Compound; Symmetry; Method; Result
Bi2SiO5; C2/c; r2SCAN meta-GGA; "nearest neighbours (Si–O) 1.62 Å; nearest neighbours (Bi–O) 2.21 Å"
Ga2 Ta1 Zr1; Pnma; r2SCAN meta-GGA; "nearest neighbours (Ga–Ga) 2.58 Å; nearest neighbours (Ta–Ga) 2.71 Å; nearest neighbours (Zr–Ga) 2.80 Å"
Ba8Pt2AuIn; P2/m; r2SCAN meta-GGA; "nearest neighbours (Ba–Pt) 3.14 Å; nearest neighbours (Ba–Au) 3.26 Å; nearest neighbours (Ba–In) 3.47 Å"
Au2 Ge2 Sr5; Cmce; r2SCAN meta-GGA; "nearest neighbours (Ge–Ge) 2.64 Å; nearest neighbours (Sr–Au) 3.23 Å; nearest neighbours (Sr–Ge) 3.30 Å"
NaNpMoO6; P-31c; r2SCAN meta-GGA; "nearest neighbours (Mo–O) 1.95 Å; nearest neighbours (Np–O) 2.09 Å; nearest neighbours (Na–O) 2.46 Å"
Ga4 In1; I4/mmm; r2SCAN meta-GGA; "nearest neighbours (Ga–Ga) 2.49 Å; nearest neighbours (In–Ga) 3.25 Å"
Ba6 N1 P2; P21/c; r2SCAN+rVV10; "nearest neighbours (Ba–N) 2.62 Å; nearest neighbours (Ba–P) 3.23 Å"
SrInPuBr6; P-31c; r2SCAN+U; "nearest neighbours (Pu–Br) 2.89 Å; nearest neighbours (Sr–Br) 3.05 Å; nearest neighbours (In–Br) 3.32 Å"
Mn2 Ni1 O4; P1; r2SCAN+U; "nearest neighbours (Mn–O) 1.88 Å; nearest neighbours (Ni–O) 1.97 Å"
C4H4N6O7; P-1; r2SCAN+rVV10; "nearest neighbours (C–H) 1.09 Å; nearest neighbours (N–N) 1.12 Å; nearest neighbours (C–O) 1.21 Å; nearest neighbours (O–N) 1.21 Å; nearest neighbours (C–C) 1.50 Å"
Br6 Fr2 In1 K1; Fm-3m; r2SCAN+rVV10; "nearest neighbours (In–Br) 2.67 Å; nearest neighbours (K–Br) 3.06 Å; nearest neighbours (Fr–Br) 4.06 Å"
CsRbReS4; P21/m; r2SCAN+rVV10; "nearest neighbours (Re–S) 2.17 Å; nearest neighbours (Rb–S) 3.28 Å; nearest neighbours (Cs–S) 3.52 Å"